First-principles data

* NMe3 adsorbed on Si(100)-(2×1), with one OH and one H on each dimer, and every OH on the same side of the row, coverage 0.85 per nm², intact: rev-vdW-DF2//r2SCAN+rVV10 (remark: not checked against measurements) E_ad (negative values indicate attraction to the surface) -0.74 eV
* Si-Ge scission by HF with HCl (aqueous, SiGe modeled as the cluster SiH2(GeH3)-GeH3), adduct-free direct pathway, 1 M etchant as a preformed complex, 3 added explicit waters: r2SCAN-D4/SMD//B3LYP-D4 (remark: this method missed its lab check; ωB97M-V's barriers for Ge and SiGe are far above those from measured etch rates) activation free energy at 25 °C (largest rise from the reactants or any earlier minimum) 116.6 kJ mol⁻¹, log10 of the pseudo-first-order Eyring rate constant per bond in s⁻¹ at 25 °C and 1 mol/L preassociated etchant -7.6
* zinc-blende GaSb (F-43m), Zn on Ga's site, charge -1, no free-carrier scattering, 1e20 defects/cm³: HSE06 (partly with r2SCAN force constants) + T-matrix and Boltzmann transport (remark: the same calculation in r2SCAN missed its lab check on dopants that give free carriers) mean inverse phonon lifetime at 0.5 THz from the defect mass difference alone 6.5e-05 ns⁻¹, mean inverse phonon lifetime at 1 THz from the defect mass difference alone 0.0015 ns⁻¹, mean inverse phonon lifetime at 1.5 THz from the defect mass difference alone 0.023 ns⁻¹, mean inverse phonon lifetime at 2 THz from the defect mass difference alone 0.11 ns⁻¹, mean inverse phonon lifetime at 3 THz from the defect mass difference alone 0.024 ns⁻¹
* gas-phase reaction Pd(mmp)2 → Pd(mmp) + mmp, mmp: 1-methoxy-2-methyl-2-propoxo: ωB97M(2)//PBE0-D3(BJ) (remark: not checked against measurements) bond dissociation enthalpy, ΔH_298 347.3 kJ mol⁻¹
* Cu (111), bare, reaction SiH3(nBu) → C4H11Si* + H* (by C-H scission; SiH3(nBu) = butylsilane), 0.88 nm² supercell: r2SCAN+rVV10 (remark: this method missed its lab check on barriers) surface reaction barrier starting from the adsorbed state 1.20 eV, E_TS relative to the separated reactants 0.22 eV
* the reaction Ni(CH2CHCH2)(Cp)* + H* → Ni(CH2CHCH2)* + CpH* on Ni/Si-terminated NiSi(111): rev-vdW-DF2 (remark: this method missed its lab check; the path may rise further; the barrier may be far too high, as the path may not begin at the reactant's lowest pose; only an estimate, as no saddle converged) activation barrier from reactants adsorbed at infinite separation 1.65 eV
* gaseous BrCN, name: cyanogen bromide: binary-encounter-Bethe (BEB) theory on Hartree-Fock orbitals with an ωB97M-V threshold (remark: not checked against measurements) ionization rate constant K_iz for Maxwellian electrons at T_e = 2 eV 8.9e-17 m³/s, ionization rate constant K_iz for Maxwellian electrons at T_e = 3 eV 9.2e-16 m³/s, ionization rate constant K_iz for Maxwellian electrons at T_e = 5 eV 7.1e-15 m³/s, ionization rate constant K_iz for Maxwellian electrons at T_e = 10 eV 4.1e-14 m³/s
* Mg at the Σ7 (21-30)[0001] STGB in hcp Ru, solute coverage 1.64 atoms/nm²: PBEsol (remark: the same calculation in r2SCAN missed its lab check) minimum segregation energy over all sites, relative to the most stable bulk Ru site (negative if bound) -1.71 eV
* Os (P63/mmc), free-standing 1.65 nm diameter [10-10] nanowire, 72 atoms per repeat: RPBE on rescaled r2SCAN geometries (remark: not checked against measurements) energy ΔE above the bulk crystalline phase (T = 0 K) 0.750 eV per atom, excess energy normalized by the nominal surface area at 0 K 3.46 J m-2
* Cl2 on clean GaN(10-10), coverage 1.01 per nm², reacted: split into Cl (on N) and Cl (on Ga), 1 Cl-Cl bond opened: RPBE-D3//r2SCAN+rVV10 (remark: not checked against measurements; other products may be lower) reactive adsorption energy E_ads vs. gas-phase adsorbate (more negative = stronger binding) -2.90 eV
* rhombohedral LiNbO3 (lithium niobate) (R3c), LiNbO3-type phase, uniaxially strained normal to (0001), no Poisson relaxation: r2SCAN bond distance r_Nb–O (bond with the largest elongation, ε_tensile = 0%) 2.135 Å, bond distance r_Nb–O (bond with the largest elongation, ε_tensile = 1.2%) 2.150 Å, bond distance r_Nb–O (bond with the largest elongation, ε_tensile = 3%) 2.172 Å, bond distance r_Nb–O (bond with the largest elongation, ε_tensile = 6%) 2.214 Å, bond distance r_Nb–O (bond with the largest elongation, ε_tensile = 9%) 2.261 Å
* hexagonal Co (cobalt) (P63/mmc), unsupported nanowire of diameter 0.56 nm with its axis along [10-10], made, periodic cell of 10 atoms, current parallel to the wire, at 300 K: RPBE on rescaled PBEsol geometries (remark: not checked against measurements; a lower magnetic state may have been missed) ballistic conductance 3.94 G₀, G_ballistic/A 1.20 ×10¹⁵ S/m², ballistic G/A as a fraction of the bulk value 1.15, conductivity relative to bulk at the same constant relaxation time 1.31, majority-spin fraction of the ballistic conductance 62 %
* NiCuSb2 (P-3m1), averaged over orientations, single crystal with fully diffuse surfaces: r2SCAN + a Boltzmann size-effect model (remark: not checked against measurements; its bulk resistivity comes from a calculation that missed its lab check) resistivity at 295 K for a film thickness of 5 nm 21.4 μΩ cm, resistivity at 295 K for a film thickness of 10 nm 15.8 μΩ cm, resistivity at 295 K for a film thickness of 20 nm 12.7 μΩ cm, resistivity at 295 K for a film thickness of 50 nm 10.8 μΩ cm
* NiAs-type rhodium monotelluride: PBEsol + Boltzmann transport (remark: the same calculation in r2SCAN missed its lab check) electron mean free path λ along a at 295 K, from the ρλ product and the phonon-limited resistivity 5.13 nm, electron mean free path in the c direction at 295 K, as the ρλ product over the electron-phonon resistivity 3.98 nm, current-weighted electron mean free path along the a axis at 295 K 5.27 nm, current-weighted electron mean free path along the c axis at 295 K 4.62 nm
* 4.4 HF/nm² adsorbed on fluorinated α-Al2O3(0001) with an initial bridging-F coverage of 15.3 nm⁻², removal of one surface atom as AlF3(g), 1.37 nm² surface cell: r2SCAN+rVV10 (remark: not checked against measurements; a rebuilt layer, which a real surface needn't reach; an upper bound) E_removal (easiest site found, any ligands from the surface) 3.40 eV
* amorphous Ga-Zn oxide (Ga:Zn = 5:1), O atom (neighbours Ga at 1.86 Å (which has 3 O), Ga at 1.96 Å (5 O), Ga at 2.05 Å (6 O), Ga at 2.19 Å (5 O); 2.83 Å from the defect) at an O vacancy (charge +1; the missing O was bonded to 3 Ga; nearest metals Ga at 1.8 Å, Ga at 2.0 Å, Ga at 2.3 Å, Ga at 3.2 Å and Ga at 3.7 Å): HSE06 on r2SCAN geometries (remark: a learned potential made the glass; this form is never the stable one in HSE06) site-projected s spin magnetisation (PAW sphere) 0.007 electrons, α minus β p-electron population in the atom's PAW sphere 0.044 electrons